First-principles data

compound  space group  case  theory  calculated band gap [eV]
SnSi$_{4}$C$_{5}$  I-4  -  HSE06@PBE  2.50
ScPbPBr$_{2}$  P-6m2  keeping the ScPbPI$_{2}$ lattice  HSEsol  1.69
Hf$_{4}$ZrSe$_{10}$  P-3m1  biaxially strained by -1.6% in the (0001) plane  r2SCAN+D3(BJ)  0.46
LiCa$_{2}$YTi$_{4}$O$_{12}$  I4/mmm  under 4 GPa  B3LYP  3.81